First-principles data

ordered WS$_{1.25}$Se$_{0.75}$ (space group Pm, #6), -0.5% equibiaxial strain in (001)
functional: PET-OMAD-S+D3(BJ) (machine-learned potential)
elastic strain energy: 0.823 meV per atom
half-trace of the in-plane stress tensor (compression negative): -1.518 GPa

chalcopyrite CuGaSe2 (space group I-42d), +1.6% biaxial strain in the (001) plane
functional: LDA
elastic strain energy: 2.996 meV per atom
half-trace of the in-plane stress tensor (compression negative): 1.394 GPa

Ba$_4$BiSb (space group I4mm, #107), (001) plane strained biaxially by -3%, remaining dimensions unchanged
functional: PBEsol
elastic strain energy: 13.26 meV per atom
half-trace of the in-plane stress tensor (compression negative): -1.719 GPa

HgCd$_3$S$_2$Se$_2$ (space group P3m1, #156), +1% equibiaxial strain in (0001)
functional: SevenNet-l3i5+D3(BJ) (machine-learned potential)
elastic strain energy: 1.306 meV per atom
half-trace of the in-plane stress tensor (compression negative): 0.764 GPa

SnGeBi$_4$Te$_8$ (space group C2/m, #12), -0.75% equibiaxial strain in (001)
functional: MACE-MPA-0 (machine-learned potential)
elastic strain energy: 0.516 meV per atom
half-trace of the in-plane stress tensor (compression negative): -0.338 GPa

GeCSe$_4$ (space group Cc, #9), strained +2.25% in shear between [100] and [010]
functional: PET-OMAD-S (machine-learned potential)
elastic strain energy: 0.582 meV per atom
tangential stress: 0.340 GPa

RbLaSn2O6 (space group P4/mmm), +1.5% biaxial strain in the (100) plane
functional: MACE-MPA-0 (machine-learned potential)
elastic strain energy: 5.578 meV per atom
half-trace of the in-plane stress tensor (compression negative): 4.110 GPa

WMoS4, sheet, +1.5% biaxial strain in its plane
functional: GFN1-xTB (tight binding)
elastic strain energy: 5.100 meV per atom
mean normal membrane stress (tension positive): 1.742 N/m

Li$_4$TaBiNb$_2$O$_{12}$ (space group R3, #146), uniaxially strained by -1.5% along [0001]
functional: PBEsol
elastic strain energy: 1.520 meV per atom
uniaxial stress σ (positive in tension): -2.973 GPa

MgCoO$_2$ (space group Pmmm, #47), (100) plane strained biaxially by +2%, remaining dimensions unchanged
functional: rigid-ion Morse (force field)
elastic strain energy: 8.857 meV per atom
half-trace of the in-plane stress tensor (compression negative): 7.085 GPa

Fe3Co2Mn (space group P4/mmm), -3% biaxial strain in the (001) plane
functional: PET-OMat-S (machine-learned potential)
elastic strain energy: 16.47 meV per atom
half-trace of the in-plane stress tensor (compression negative): -7.496 GPa

ordered Ge$_{0.5}$Si$_{2.5}$C (space group R3m, #160), +2% equibiaxial strain in (0001)
functional: GFN1-xTB (tight binding)
remark: doubtful: it relaxed to a cell whose proportions differ from the given one's by over 8%
elastic strain energy: 7.359 meV per atom
half-trace of the in-plane stress tensor (compression negative): 3.778 GPa